First-principles data

Si-doped polar orthorhombic Hf$_{0.75}$Zr$_{0.25}$O$_{2}$ (Pca2₁) with Si on 6.25% of cation sites (stress-free cell, one SQS of composition Hf$_{23}$Zr$_{7}$Si$_{2}$O$_{64}$, uniform +P to -P reversal, polar ↔ spacer layers) was studied in r²SCAN+rVV10 (remark: not checked against measurements), where its energy barrier for polarization reversal equals 39.8 meV per formula unit, its energy difference between the reversed and initial states at fixed dopant positions equals -3.9 meV per formula unit and its half of the polarisation reversal 2P_s along the c-axis equals 40.9 μC/cm2.
Within LDA, Sn-doped polar orthorhombic ZrO$_{2}$ (Pca2₁) with Sn on 6.25% of cation sites (-2% biaxially strained (001) film, disorder represented by a single Zr$_{30}$Sn$_{2}$O$_{64}$ SQS, concerted polarization flip along the tetragonal pathway) (remark: not checked against measurements) is found to have an energy barrier for polarization reversal of 37.8 meV per formula unit, an energy difference between the reversed and initial states at fixed dopant positions of 0.8 meV per formula unit and a half of the polarisation reversal 2P_s along the c-axis of 60.9 μC/cm2.
Within LDA, lanthanum-doped Hf$_{0.25}$Zr$_{0.75}$O$_{2}$ in the polar Pca2_1 phase, La on 6.25% of cation sites with compensating V_O on 1.56% of O sites (stress-free cell, one SQS of composition Zr$_{23}$Hf$_{7}$La$_{2}$O$_{63}$, uniform +P to -P reversal, polar ↔ spacer layers) (remark: not checked against measurements) is found to have an energy barrier for polarization reversal of 35.9 meV per formula unit, an energy difference between the reversed and initial states at fixed dopant positions of 27.5 meV per formula unit and a half of the polarisation reversal 2P_s along the c-axis of 48.5 μC/cm2.
Within r2SCAN, Hf$_{0.5}$Zr$_{0.5}$O$_{2}$ (orthorhombic, Pca21, polar) with 3.12% of the anions replaced by N and 3.12% by F (fully relaxed, one Hf$_{16}$Zr$_{16}$O$_{60}$N$_{2}$F$_{2}$ SQS, uniform switching through the tetragonal P4_2/nmc structure) (remark: not checked against measurements) is found to have an energy barrier for polarization reversal of 65.8 meV per formula unit, an energy difference between the reversed and initial states at fixed dopant positions of 0.8 meV per formula unit and a half of the polarisation reversal 2P_s along the c-axis of 49.2 μC/cm2.
polar orthorhombic (Pca21) HfO2 with Pr on 12.5% of the cation sites and compensating vacancies on 3.12% of the O sites (stress-free, one quasi-random Hf28Pr4O62 cell, lowest unconstrained path found for polarization reversal in 32 formula units) was studied in HSE06 on r²SCAN+rVV10 geometries (remark: not checked against measurements; the polar phase is strongly distorted), where its energy barrier for polarization reversal equals 68.8 meV per formula unit.
Within PBEsol, polar Pca2₁ HfO$_{2}$ with cation-site fractions of 6.25% Y and 6.25% V (fully relaxed, one Hf$_{28}$Y$_{2}$V$_{2}$O$_{64}$ SQS, uniform switching through the tetragonal P4_2/nmc structure) (remark: not checked against measurements; the tetragonal structure is distorted) is found to have an energy barrier for polarization reversal of 26.0 meV per formula unit, an energy difference between the reversed and initial states at fixed dopant positions of -3.6 meV per formula unit and a half of the polarisation reversal 2P_s along the c-axis of 45.1 μC/cm2.
Within r²SCAN+rVV10, yttrium-doped HfO$_{2}$ in the polar Pca2_1 phase, Y on 6.25% of cation sites with compensating V_O on 1.56% of O sites ((111) epitaxial film, biaxial strain of +2%, alloy modelled by one Hf$_{30}$Y$_{2}$O$_{63}$ SQS, spatially uniform switching where the spacer layers turn polar and the polar layers turn into spacers) (remark: not checked against measurements; another path to the same state is lower) is found to have an energy barrier for polarization reversal of 72.7 meV per formula unit.
Within LDA, Be and Si co-doped wurtzite GaN (16.7% and 16.7% of cation sites, respectively) (zero pressure, single Ga$_{32}$Be$_{8}$Si$_{8}$N$_{48}$ SQS realization, uniform (no nucleation or domain walls) switching through the layered hexagonal structure) (remark: not checked against measurements) is found to have an energy barrier for polarization reversal of 476.4 meV per formula unit, an energy difference between the reversed and initial states at fixed dopant positions of 1.9 meV per formula unit and a half of the polarisation reversal 2P_s along the c-axis of 144.9 μC/cm2.
Within r²SCAN+rVV10, polar orthorhombic (Pca21) ZrO2 with uncompensated vacancies on 3.12% of the O sites ((001) film at -2% biaxial strain, Zr32O62 cell, lowest unconstrained path found for polarization reversal in 32 formula units) (remark: not checked against measurements; the path passes a structure below both polar states; a path that begins at a vacancy wasn't tried) is found to have an energy barrier for polarization reversal of 29.5 meV per formula unit.